First-principles data

Calculations on *CH3CH2OH → *CH3CH2O + *H over Co(0001) with optB88-vdW//rev-vdW-DF2 (remark: not checked against measurements) yield a reaction energy with each species adsorbed separately of -0.82 eV. Calculations on the third transition state in the aqueous cleavage of the Si-O bond of Si(OSiH3)(OH)2-OSiH3 (a cluster model of SiO2) by HF (1 further explicit water, etchant at 1 mol/L, associative path; at this point: Si-O breaks) with ωB97M-V/SMD//B3LYP-D4 yield a bond order (Wiberg) of the Si–O linkage to the departing fragment of 0.20, an IAO net charge q(Si) of the central atom of 1.96 e and a leaving O atom charge (IAO) of -0.87 e. With rev-vdW-DF2, we obtain for AlH adsorbed on the Ru(0001) surface a Bader charge on the adsorbate (net) of 0.83 e, a ΔΦ upon adsorption (1 adsorbate per 1.02 nm²) of -0.43 eV and a maximum harmonic vibrational wavenumber of the adsorbate of 1600 1/cm. With dielectric-dependent r2SCAN hybrid on r2SCAN geometries, we obtain for the perfect basal screw dislocation in GaN (P63mc) (Burgers vector 1/3⟨11-20⟩, line along ⟨11-20⟩, core structure: glide set, reconstructed with a double period, dipole array with cores 16 Å apart) (remark: not checked against measurements) a dislocation line energy (core + elastic) of 1.685 eV/Å. Calculations on a vacancy of Ga next to interstitial H in InGaZnO4 (P2/m) (Ga and Zn ordered in rows, charge -1, spin 1/2, about C1 symmetry, nucleus: O with 2 Ga at 1.89 to 2.18 Å and 2 Zn at 1.98 to 1.99 Å, 2.55 Å from the atom with the most spin) with HSE06 hybrid DFT (remark: this charge is never the stable one) yield a ¹⁷O principal hyperfine coupling constant (smallest in magnitude) of -8.39 MHz, a ¹⁷O A-tensor eigenvalue of intermediate magnitude of -8.52 MHz, a ¹⁷O A-tensor eigenvalue of largest magnitude of -55.2 MHz and a core-polarisation term of the isotropic ¹⁷O HFCC of 12.9 MHz. With optB88-vdW//rev-vdW-DF2, we obtain for the reaction Co(CH2CHCH2)* → Co* + CH2CHCH2* on Co/Si-terminated CoSi(100) (remark: this method puts whole depositions too far uphill) a reaction energy with each species adsorbed separately of 0.54 eV. With RPBE, we obtain for Cu self-diffusion along the Σ13 (320)[001] symmetric tilt grain boundary in fcc Cu (remark: the same calculation in r2SCAN missed its lab check) a v_Cu migration energy, [001] direction of 0.39 eV and an Em^SIA along [001] for Cu of 0.44 eV. With HSE06 hybrid DFT, we obtain for a substitutional iron impurity at the germanium site in α-germanium(II) telluride (#160) (remark: a charge may not be stable; this method missed its lab check) a highest stable charge state of 0.00 e and a minimum stable charge state of -1 e.